Simulation summary

Formula & Case & Theory & Result \\
\hline
third transition state in the aqueous cleavage of the Si-N bond of Si(OH)3-NHSiH3 (a cluster model of silicon nitride) by water (helped by ethylenediamine) & 3 further explicit waters, etchant at 1 mol/L, associative path; at this point: Si-N breaks & B3LYP-D4/C-PCM & Si–N(leaving group) distance 2.392 Å; magnitude of the unstable-mode frequency 183 cm^-1 \\
SiH2(NH2)-NHSiH3 (solvent: water) & pre-attack state, target bond denoted by the dash & B3LYP-D4/C-PCM & Si–N(leaving group) distance 1.726 Å \\